Calculated properties

Fe2CuCo2Pt4 (#12) by GAM → magnetization M 1.25 μ_B/atom